DFT results

When an O atom (bonded to 1 In, 1 Ga and 2 Zn; 2.72 Å from the defect) at interstitial H (charge -1; as H on metal; nearest metals Zn at 1.8 Å, In at 2.0 Å, Ga at 2.8 Å, Ga at 3.1 Å and In at 3.2 Å) in InGaZnO4 (amorphous) is calculated with HSE06 on r²SCAN geometries (remark: such values missed their lab check; a learned potential made the glass; usually not the lowest form at this charge; the sign means little, as η is near 1), the ¹⁷O C_Q is -2.59 MHz.
We ran GGA-PBEsol on the band of the symmetric Si-O stretch of OH bonded to Si (mixed with the Si-O stretch of OH bonded to Si; motion of the slab's own bonds; one mode per cell) on SiO2 (amorphous, surface OH: 4.1 nm⁻²) (A_cell = 1.5 nm²) (remark: not checked against measurements; one small patch, and a learned potential made the glass; rough, from few k-points) and found that its IIR per cell (in-plane, x + y) is 3.7 km/mol.
We ran HSE06 on r²SCAN geometries on a Ga atom (bonded to 4 O and 1 H; to 5 O without the defect; 1.93 Å from the defect) at an O vacancy holding one H (charge +1; as H on metal; the missing O was bonded to 2 In and 2 Ga; nearest metals Ga at 1.8 Å, Ga at 2.0 Å, In at 2.3 Å, In at 2.4 Å and Ga at 3.4 Å) in amorphous phase of In-Ga-Zn-O with 4:1:1 cation stoichiometry (remark: such values missed their lab check; a learned potential made the glass) and found that its ⁷¹Ga C_Q is 38.4 MHz.
We ran r²SCAN on Ir1 La1 Si3 (space group I4mm, no. 107) (r²SCAN geometry) and found that its ballistic-limit conductance per cross-sectional area, current crossing the (001) plane is 0.385 ×10¹⁵ S/m², its ballistic-limit conductance per cross-sectional area, current crossing the (100) plane is 0.376 ×10¹⁵ S/m², its ballistic-limit conductance per cross-sectional area, current crossing the (110) plane is 0.385 ×10¹⁵ S/m², its ballistic-limit conductance per cross-sectional area, current crossing the (101) plane is 0.393 ×10¹⁵ S/m² and its ballistic-limit conductance per cross-sectional area, current crossing the (111) plane is 0.385 ×10¹⁵ S/m².